Computed values

MoLaO₄ in C2/c by vdW-DF2 → magnetic moment 0.2 μB per atom
Mn₂₃B₆ in Fm3̄m, at p = 1.5 GPa by PBEsol (remark: doubtful) → magnetic moment 0.4 μB per atom
Mn₂BaGe₂ in I4/mmm, biaxial ε∥ = +1%, (001) plane by r2SCAN → magnetic moment 1.2 μB per atom
CoCdMgAs₂O₈ in P1, biaxial ε∥ = +1.6%, (001) plane by PBEsol → magnetic moment 0.2 μB per atom
FeCo₂Nb in P4/mmm by PBEsol (remark: not the ground state) → magnetic moment 1.3 μB per atom
PrRbSe₂ in R3̄m, biaxial ε∥ = +2.4%, (101̄0) plane by HSE06 → magnetic moment 0.5 μB per atom
MnBa₂SeO₆ in P4/mmm by r2SCAN (remark: not the ground state) → magnetic moment 0.3 μB per atom
AmO2 in Fm-3m, +2.25% biaxial strain in the (001) plane by LDA+U → magnetic moment 1.7 μB per atom
AlCuF₅ in Immm by rSCAN → magnetic moment 0.1 μB per atom
FePtO3 in R-3 by LDA (remark: not the ground state) → magnetic moment 0.0 μB per atom
SnReTe4 in C2/m by PBEsol → magnetic moment 0.2 μB per atom
HfNi8 in I4/mmm by HSE06 → magnetic moment 0.5 μB per atom
RhOsSr₂O₆ in R3̄ by HSE06 → magnetic moment 0.3 μB per atom
Ni₃Pt₂Mn in Pmmm, at p = 4 GPa by LDA → magnetic moment 0.7 μB per atom
PtFe₇ in I4/mmm by PBEsol → magnetic moment 2.3 μB per atom
C₁₄H₂₂CuN₄ in P1̄ by optB88-vdW+U → magnetic moment 0.0 μB per atom